{"compound": "H-elimination step cyclo[CH2CH2CH2CH2CH2]* → cyclo[CH2CH2CH2CH2CH]* + H* on an Ir(100) slab", "method": "harmonic transition-state theory on r2SCAN+rVV10//rev-vdW-DF2", "remark": "the same calculation in rev-vdW-DF2 missed its lab check on barriers", "decadic logarithm of the forward rate coefficient in s⁻¹ at 200 °C": 10.1, "decadic logarithm of the forward rate coefficient in s⁻¹ at 300 °C": 10.7, "decadic logarithm of the forward rate coefficient in s⁻¹ at 400 °C": 11.0, "log10(k_rev/s⁻¹) at 300 °C, per site at unit coverages": 5.2, "base-10 logarithm of the reactive sticking coefficient at 300 °C": 0.0}
{"compound": "bond-breaking step CH3CH(CH3)OH* → CH3CH(CH3)O* + H* on oxygen-precovered molybdenum (110), 10.7 O nm⁻²", "system": "1.12 nm² cell", "method": "harmonic transition-state theory on rev-vdW-DF2", "remark": "this method missed its lab check on clean surfaces' barriers; the layer has a lower arrangement that the search missed; may be too fast, as any rise to the separated fragments isn't counted", "decadic logarithm of the forward rate coefficient in s⁻¹ at 200 °C": 7.4, "decadic logarithm of the forward rate coefficient in s⁻¹ at 300 °C": 8.4, "decadic logarithm of the forward rate coefficient in s⁻¹ at 400 °C": 9.1}
{"compound": "SiH2I2* → SiH2I* + I* step on NiSi2(111) with Si termination and 6.1 I per nm² preadsorbed", "system": "1.15 nm² cell", "method": "harmonic transition-state theory on RPBE//rev-vdW-DF2", "remark": "the reactant is unbound in this method, so this means little", "decadic logarithm of the forward rate coefficient in s⁻¹ at 200 °C": -3.2, "decadic logarithm of the forward rate coefficient in s⁻¹ at 300 °C": -0.5, "decadic logarithm of the forward rate coefficient in s⁻¹ at 400 °C": 1.4}
{"compound": "step SiClOCH(CH3)2* → CH3CH(CH3)O* + SiCl* on the (131) surface of C54-TiSi2 (a < b < c) with Si/Ti termination", "method": "harmonic transition-state theory on optB88-vdW//rev-vdW-DF2", "remark": "the same calculation in rev-vdW-DF2 missed its lab check on barriers", "decadic logarithm of the forward rate coefficient in s⁻¹ at 200 °C": 8.6, "decadic logarithm of the forward rate coefficient in s⁻¹ at 300 °C": 9.3, "decadic logarithm of the forward rate coefficient in s⁻¹ at 400 °C": 9.9, "log10(k_rev/s⁻¹) at 300 °C, per site at unit coverages": 8.7}